Calculated properties

Within PBEsol+D3(BJ), cadmium at the gallium position (site 1 of 2) in hexagonal gallium selenide (P-6m2) (1 out of 16) (remark: doubtful: it includes the strain energy of another functional's geometry) is found to have a substitution energy of 1.1 eV.
Within DFT (PBE), In substituting for Sn in Pb2SnSe3 (P-3m1) (1 in 4) is found to have a substitution energy of 0.2 eV.
Magnesium at the sodium position in cubic NaZnH3 (Pm-3m) (1 out of 8) was studied in DFT (PBE) (remark: doubtful: it includes the strain energy of another functional's geometry), where its substitution energy equals 0.5 eV.
Ga substituting for Al in Li2InAlSe4 (I-4) (1 in 4) was studied in DFT (PBEsol), where its substitution energy equals 0.7 eV.